Relaxed structures from a DFT study of the step O-H* + Si(OEt)4 → O-Si(OEt)3* + EtOH on amorphous InGaZnO4 with 6.9 OH per nm²

They can include metastable forms, forms that only their symmetry keeps from distorting, and reference structures, such as a clean host or a free molecule. Many lattices were held, and may come from another functional. Learned potentials proposed many of the starting structures, and made any amorphous part.

A slab (6 C, 12 Ga, 28 H, 12 In, 58 O, 1 Si and 12 Zn atoms), relaxed in r2SCAN+rVV10 with the first 49 atoms held:
129
Lattice="10.829 0 0 0.3179 10.7511 0 0 0 25" pbc="T T F"
H 6.159 1.301 4.788
H 9.985 6.903 4.75
O 6.706 1.677 5.482
H 1.831 8.44 5.487
O 10.09 6.826 5.7
O 8.868 9.608 5.8
H 6.772 5.285 5.884
O 2.513 8.651 6.131
H 3.297 10.146 6.311
O 6.423 4.947 6.713
Zn 3.717 7.121 6.652
Zn 6.086 3.032 6.78
O 2.601 5.678 6.766
Zn 0.766 6.134 6.838
Ga 9.493 8.29 6.821
In 7.698 0.346 6.874
O 3.888 10.652 6.912
O 5.386 7.717 7.192
O 0.259 7.92 7.801
O 4.489 2.702 7.864
Ga 4.83 9.322 7.923
O 7.258 2.042 8.019
O 1.716 3.176 7.993
Zn 1.709 9.127 7.986
H 9.552 5.044 8.146
O 6.345 10.305 8.126
In 2.622 1.39 8.152
O 10.501 5.272 8.197
O 8.415 7.617 8.2
In 3.377 4.463 8.328
In 6.727 6.307 8.395
O 9.246 10.389 8.537
O 0.994 0.127 8.631
O 3.435 8.629 8.993
In 5.629 1.426 9.35
O 4.987 5.459 9.332
Ga 10.218 0.599 9.431
O 8.09 4.944 9.369
O 9.913 2.411 9.484
Zn 8.079 2.971 9.499
In 7.68 9.351 9.533
In 0.573 3.853 9.64
In 10.23 7.105 9.588
O 3.678 0.929 9.87
O 2.184 5.177 9.933
Zn 4.381 7.154 10.131
O 6.287 7.765 10.135
O 6.467 2.804 10.714
Zn 2.419 8.977 10.718
O 0.56 8.513 10.633
O 6.584 0.075 10.727
O 1.543 2.366 10.876
O 10.402 5.533 10.968
Zn 5.659 4.563 11.054
Ga 8.677 4.969 11.199
O 8.765 8.309 11.22
O 9.959 0.349 11.281
Ga 2.899 1.199 11.621
O 3.305 7.32 11.657
Ga 7.106 7.527 11.823
Ga 10.278 9.341 11.856
O 8.901 3.285 11.972
In 2.311 5.425 12.038
O 7.172 5.7 11.975
O 3.044 10.112 12.073
In 10.755 2.181 12.207
In 6.563 1.27 12.354
O 4.266 4.606 12.435
O 4.46 1.644 12.646
O 6.013 8.474 12.942
Zn 4.105 8.626 12.894
O 1.639 1.342 13.218
O 0.974 4.08 13.286
Ga 4.732 3.232 13.546
O 1.367 6.603 13.611
O 10.814 9.601 13.606
O 7.489 0.021 13.773
O 6.611 2.937 13.793
Ga 8.416 3.377 13.795
Zn 1.894 10.295 13.937
H 1.892 7.291 14.073
O 9.769 2.134 14.234
O 9.139 4.979 14.291
Ga 7.015 9.206 14.316
O 8.328 7.933 14.445
Zn 9.259 0.323 14.523
Ga 0.225 5.378 14.513
O 2.958 8.726 14.507
In 1.474 2.56 14.865
O 3.605 3.196 15.055
Zn 10.253 8.453 15.084
H 3.501 8.916 15.283
Ga 8.51 6.351 15.4
H 3.646 4.002 15.586
H 4.297 6.592 15.687
O 5.826 9.392 15.686
O 1.403 0.669 15.786
O 10.351 6.684 15.758
O 0.962 4.283 15.968
O 9.946 10.087 16.162
H 0.629 0.424 16.315
H 6.541 1.163 16.463
O 7.256 5.705 16.496
H 2.912 5.977 16.62
H 4.082 0.85 16.681
C 3.969 6.259 16.677
H 9.156 9.931 16.71
H 0.429 4.308 16.769
H 6.738 6.391 16.945
H 5.799 2.67 16.991
H 4.569 5.388 16.961
C 6.001 1.637 17.289
Si 6.047 9.201 17.26
H 3.537 8.234 17.454
C 4.704 0.91 17.581
O 7.661 9.203 17.574
C 4.153 7.359 17.703
O 5.534 7.737 17.799
O 5.235 10.334 18.093
H 6.646 1.654 18.172
H 9.821 7.795 18.234
H 4.13 1.436 18.35
H 8.397 6.862 18.723
H 3.838 7.019 18.695
C 8.165 8.996 18.912
C 9.003 7.741 18.957
H 8.759 9.879 19.172
H 7.327 8.938 19.615
H 9.432 7.613 19.955

A slab (6 C, 12 Ga, 28 H, 12 In, 58 O, 1 Si and 12 Zn atoms), relaxed in rev-vdW-DF2 with the first 49 atoms held:
129
Lattice="10.829 0 0 0.3179 10.7511 0 0 0 25" pbc="T T F"
H 6.159 1.301 4.788
H 9.985 6.903 4.75
O 6.706 1.677 5.482
H 1.831 8.44 5.487
O 10.09 6.826 5.7
O 8.868 9.608 5.8
H 6.772 5.285 5.884
O 2.513 8.651 6.131
H 3.297 10.146 6.311
O 6.423 4.947 6.713
Zn 3.717 7.121 6.652
Zn 6.086 3.032 6.78
O 2.601 5.678 6.766
Zn 0.766 6.134 6.838
Ga 9.493 8.29 6.821
In 7.698 0.346 6.874
O 3.888 10.652 6.912
O 5.386 7.717 7.192
O 0.259 7.92 7.801
O 4.489 2.702 7.864
Ga 4.83 9.322 7.923
O 7.258 2.042 8.019
O 1.716 3.176 7.993
Zn 1.709 9.127 7.986
H 9.552 5.044 8.146
O 6.345 10.305 8.126
In 2.622 1.39 8.152
O 10.501 5.272 8.197
O 8.415 7.617 8.2
In 3.377 4.463 8.328
In 6.727 6.307 8.395
O 9.246 10.389 8.537
O 0.994 0.127 8.631
O 3.435 8.629 8.993
In 5.629 1.426 9.35
O 4.987 5.459 9.332
Ga 10.218 0.599 9.431
O 8.09 4.944 9.369
O 9.913 2.411 9.484
Zn 8.079 2.971 9.499
In 7.68 9.351 9.533
In 0.573 3.853 9.64
In 10.23 7.105 9.588
O 3.678 0.929 9.87
O 2.184 5.177 9.933
Zn 4.381 7.154 10.131
O 6.287 7.765 10.135
O 6.467 2.804 10.714
Zn 2.419 8.977 10.718
O 0.554 8.514 10.657
O 6.553 0.058 10.752
O 1.547 2.377 10.924
O 10.413 5.532 10.992
Zn 5.64 4.562 11.077
Ga 8.675 4.968 11.22
O 9.948 0.352 11.301
O 8.76 8.308 11.251
Ga 2.913 1.197 11.653
O 3.303 7.313 11.671
Ga 7.092 7.534 11.85
Ga 10.281 9.341 11.907
O 8.896 3.287 12.027
O 7.161 5.696 12.008
In 2.283 5.422 12.071
O 3.038 10.104 12.097
In 10.757 2.173 12.265
In 6.575 1.267 12.385
O 4.262 4.619 12.484
O 4.467 1.642 12.695
Zn 4.099 8.615 12.928
O 6.012 8.458 13.016
O 1.644 1.33 13.29
O 0.973 4.087 13.362
Ga 4.727 3.239 13.608
O 1.344 6.638 13.659
O 10.799 9.608 13.676
O 7.469 0.013 13.841
O 6.61 2.927 13.857
Ga 8.413 3.401 13.864
Zn 1.889 10.282 14.026
H 1.913 7.288 14.146
O 9.77 2.142 14.311
O 9.129 5.003 14.393
Ga 6.986 9.202 14.419
Zn 9.217 0.341 14.63
Ga 0.231 5.393 14.603
O 8.312 7.94 14.612
O 2.986 8.716 14.577
In 1.47 2.549 14.955
O 3.625 3.177 15.146
Zn 10.256 8.461 15.176
H 3.563 8.93 15.336
Ga 8.503 6.346 15.561
H 3.679 3.984 15.694
O 5.805 9.423 15.809
O 1.429 0.651 15.899
H 4.189 6.529 15.903
O 10.368 6.691 15.883
O 0.982 4.287 16.074
O 9.962 10.114 16.27
H 0.62 0.407 16.399
H 6.533 1.24 16.678
O 7.279 5.669 16.689
H 9.167 9.943 16.828
H 4.061 0.915 16.881
H 0.406 4.279 16.86
H 2.856 5.928 16.938
C 3.921 6.216 16.927
H 6.743 6.367 17.126
H 4.539 5.343 17.201
H 5.788 2.733 17.285
Si 6.043 9.218 17.394
C 5.989 1.677 17.533
H 3.523 8.22 17.674
O 7.671 9.238 17.716
C 4.686 0.937 17.791
C 4.158 7.346 17.916
O 5.549 7.731 17.931
O 5.212 10.335 18.254
H 6.639 1.651 18.423
H 9.869 7.876 18.458
H 4.106 1.436 18.586
H 8.44 6.913 18.929
H 3.896 7.028 18.94
C 8.156 9.058 19.074
C 9.023 7.818 19.163
H 8.729 9.965 19.336
H 7.298 8.992 19.767
H 9.429 7.719 20.183

A slab (6 C, 12 Ga, 28 H, 12 In, 58 O, 1 Si and 12 Zn atoms), relaxed in PBEsol with the first 49 atoms held:
129
Lattice="10.829 0 0 0.3179 10.7511 0 0 0 25" pbc="T T F"
H 6.159 1.301 4.788
H 9.985 6.903 4.75
O 6.706 1.677 5.482
H 1.831 8.44 5.487
O 10.09 6.826 5.7
O 8.868 9.608 5.8
H 6.772 5.285 5.884
O 2.513 8.651 6.131
H 3.297 10.146 6.311
O 6.423 4.947 6.713
Zn 3.717 7.121 6.652
Zn 6.086 3.032 6.78
O 2.601 5.678 6.766
Zn 0.766 6.134 6.838
Ga 9.493 8.29 6.821
In 7.698 0.346 6.874
O 3.888 10.652 6.912
O 5.386 7.717 7.192
O 0.259 7.92 7.801
O 4.489 2.702 7.864
Ga 4.83 9.322 7.923
O 7.258 2.042 8.019
O 1.716 3.176 7.993
Zn 1.709 9.127 7.986
H 9.552 5.044 8.146
O 6.345 10.305 8.126
In 2.622 1.39 8.152
O 10.501 5.272 8.197
O 8.415 7.617 8.2
In 3.377 4.463 8.328
In 6.727 6.307 8.395
O 9.246 10.389 8.537
O 0.994 0.127 8.631
O 3.435 8.629 8.993
In 5.629 1.426 9.35
O 4.987 5.459 9.332
Ga 10.218 0.599 9.431
O 8.09 4.944 9.369
O 9.913 2.411 9.484
Zn 8.079 2.971 9.499
In 7.68 9.351 9.533
In 0.573 3.853 9.64
In 10.23 7.105 9.588
O 3.678 0.929 9.87
O 2.184 5.177 9.933
Zn 4.381 7.154 10.131
O 6.287 7.765 10.135
O 6.467 2.804 10.714
Zn 2.419 8.977 10.718
O 0.558 8.515 10.636
O 6.562 0.066 10.732
O 1.541 2.36 10.886
O 10.407 5.536 10.967
Zn 5.677 4.57 11.052
Ga 8.681 4.976 11.195
O 8.758 8.311 11.231
O 9.952 0.349 11.281
Ga 2.905 1.191 11.627
O 3.308 7.318 11.653
Ga 7.093 7.535 11.832
Ga 10.278 9.343 11.858
O 8.906 3.303 11.982
In 2.331 5.406 12.046
O 7.179 5.706 11.982
O 3.053 10.099 12.078
In 10.754 2.178 12.219
In 6.56 1.252 12.368
O 4.294 4.614 12.441
O 4.462 1.638 12.655
Zn 4.111 8.617 12.893
O 6.013 8.435 13.008
O 1.638 1.313 13.225
O 0.977 4.059 13.302
Ga 4.74 3.228 13.545
O 1.439 6.558 13.646
O 10.794 9.585 13.617
O 6.618 2.915 13.806
Ga 8.419 3.383 13.803
O 7.773 10.733 13.8
Zn 1.868 10.271 13.955
H 1.957 7.284 14.093
O 9.75 2.107 14.225
O 9.153 4.954 14.374
Ga 6.997 9.176 14.398
Zn 9.218 0.309 14.529
Ga 0.263 5.364 14.544
O 2.945 8.694 14.496
O 8.31 7.912 14.59
In 1.491 2.532 14.876
O 3.624 3.175 15.063
Zn 10.238 8.454 15.112
H 3.47 8.871 15.299
Ga 8.561 6.316 15.517
H 3.645 3.998 15.59
O 1.391 0.637 15.802
O 10.414 6.686 15.775
O 5.85 9.406 15.805
O 1.008 4.255 16.001
H 4.109 6.654 15.974
O 9.965 10.106 16.175
H 0.55 0.393 16.255
O 7.433 5.679 16.736
H 9.172 9.96 16.75
H 0.419 4.23 16.775
H 4.855 5.324 16.913
H 3.802 0.673 17.028
H 6.227 1.339 16.96
C 4.114 6.145 16.954
H 3.104 5.73 17.129
H 6.896 6.395 17.155
Si 6.103 9.174 17.378
H 5.231 2.659 17.609
O 7.715 9.393 17.703
C 5.584 1.632 17.808
O 5.801 7.629 17.893
C 4.409 0.693 17.953
C 4.475 7.108 18.067
H 3.753 7.945 18.124
O 5.124 10.109 18.29
H 9.98 8.116 18.389
H 6.196 1.651 18.726
H 3.745 1.023 18.773
H 8.596 7.066 18.807
H 4.458 6.592 19.044
C 8.212 9.184 19.041
C 9.133 7.988 19.085
H 8.743 10.108 19.337
H 7.36 9.055 19.736
H 9.541 7.863 20.103
